First-principles data

amorphous InGaZnO₄ (a-InGaZnO₄), O atom (neighbours Zn at 1.89 Å (which has 4 O), Zn at 2.03 Å (4 O), Zn at 2.04 Å (3 O), In at 2.45 Å (6 O); 2.59 Å from the defect) at an O vacancy (charge 0; the missing O was bonded to 1 In and 3 Zn; nearest metals Zn at 1.6 Å, Zn at 1.8 Å, In at 1.9 Å, Zn at 2.5 Å and Ga at 3.3 Å) by r2SCAN with half a core hole (remark: such values missed their lab check; a learned potential made the glass) -> shift of the onset of the O K-edge absorption (relative to the same atom without the defect) -0.30 eV, shift of the centroid of the O K-edge absorption (relative to the same atom without the defect) -0.23 eV
α-cristobalite SiO₂(101) with 4.9 Q³ silanols/nm², surface O atom (bonded to Si, and to Mg of the adsorbate; 0.4 Å below the adsorbate-free surface's top heavy atom) beside the adsorbed product of the step Mg-O-H* + HfCl4 → Mg-O-HfCl3* + HCl (earlier: MgCp2 binds at O-H and loses Cp as CpH, then H2O replaces the grafted group's Cp with OH, releasing CpH), coverage 0.61 per nm² by r2SCAN ΔSCF on r2SCAN+rVV10 geometries (remark: its lab check passed, but had no case like this; the product may have lower forms) -> core-level O 1s binding energy (from the vacuum level of the adsorbate-free surface, calibrated to one measured line) 535.81 eV, core-level O 1s binding-energy shift (relative to the substrate's own line) -2.16 eV, initial-state part of the O 1s shift (relative to the substrate's own line) -2.01 eV, final-state (screening) part of the O 1s shift (relative to the substrate's own line) -0.15 eV
TiN (Fm3̄m, No. 225), in compression along [100], other stresses relaxed by DFT-r2SCAN -> distance between the Ti-N neighbours that the load stretches most (at 10% compressive strain) 2.164 Å, distance between the Ti-N neighbours that the load stretches most (at 12% compressive strain) 2.175 Å
GaAs(110) (clean surface), C atom (in C2H5Zn; bonded to 2 H, C and Zn) of reacted ZnEt2 (split into C2H5Zn (on As) and C2H5 (on Ga)), coverage 0.74 per nm² by r2SCAN ΔSCF on r2SCAN+rVV10 geometries (remark: not checked against measurements; other products may be lower) -> core-level C 1s binding-energy shift (relative to C bonded to 2 H, C and Zn in gaseous ZnEt2) -0.83 eV, initial-state part of the C 1s shift (relative to C bonded to 2 H, C and Zn in gaseous ZnEt2) 1.07 eV, final-state (screening) part of the C 1s shift (relative to C bonded to 2 H, C and Zn in gaseous ZnEt2) -1.90 eV
two-atom system of uncharged Be and I in free space, lowest electronic state found, classical scattering by the repulsive part of the potential, by centre-of-mass energy by scalar-relativistic r2SCAN (remark: not checked against measurements; the basis may hold a barely bound electron too tightly) -> momentum-transfer cross section (at 3000 eV) 0.256 Å²
the aqueous cleavage of the Si-C bond of Si(OH)3-CH2Cl (a cluster model of a low-k film, as made or after a plasma) by F⁻, 3 further explicit waters, etchant at 1 mol/L, associative path by LC-ωPBE-D3(BJ)/SMD//B3LYP-D4 (remark: this method missed its lab check) -> Gibbs energy barrier at 25 °C (largest rise from the reactants or any minimum reached first) 146.5 kJ/mol, log10 of the Eyring rate per bond in s⁻¹ (25 °C, 1 mol/L of etchant) -12.9
gas-phase ion-pair dissociation e⁻ + SnCl₃(OAc) → SnCl₂(OAc)⁺ + Cl⁻ + e⁻ by r2SCAN-D4//ωB97X-D3(BJ) (remark: not checked against measurements) -> thermochemical threshold energy at 0 K 7.59 eV
electron attachment to an isolated Se(OH)₂ molecule with dissociation into neutral Se(OH) and the OH⁻ anion by PBE0-D3(BJ)//ωB97X-D3(BJ) (remark: not checked against measurements) -> thermochemical threshold energy at 0 K 1.23 eV
single Ru adatom on Ta(110) with 0.25 ML Ti substituted into the top layer by r2SCAN+rVV10 (remark: not checked against measurements; the slab's magnetism may be an artefact; the added element's arrangement is assumed) -> hopping diffusion barrier in the easiest direction 0.792 eV
Ga on S's site in free-standing monolayer 2H-WS2 by rev-vdW-DF2 (remark: not checked against measurements) -> formation energy when neutral (from solid Ga and α-S) 3.42 eV
the reaction SiI* + H* → HI* + Si* on Si-terminated tetragonal MoSi2(112) precovered with 7.3 Si per nm², 1.24 nm² cell by harmonic transition-state theory on RPBE//rev-vdW-DF2 (remark: the surface itself rearranges; the layer rearranges into a lower form than its reference; an adsorbed state may be short-lived; the search may have missed a lower arrangement of the layer; only an estimate, as no saddle converged) -> log10 of the forward rate constant in s⁻¹ (200 °C, per site at unit coverages) -15.2, log10 of the forward rate constant in s⁻¹ (300 °C, per site at unit coverages) -10.5, log10 of the forward rate constant in s⁻¹ (400 °C, per site at unit coverages) -7.1
unsupported 6-cation-layer (001) slab cleaved from ferroelectric o-ZrO₂ (Pca21), polar axis c, at +1.5% biaxial strain, bare, faces named by its polarization as cut by LDA on r2SCAN+rVV10 geometries (remark: not checked against measurements; the film left that phase as it relaxed, and what it became depends on the search) -> excess energy per surface area (mean of both faces, relative to the equally strained crystal) 1.523 J/m², energy relative to the bulk monoclinic (P21/c) phase without strain 522.9 meV per cation, vacuum level at the polarization's positive face minus that at its negative face -0.01 eV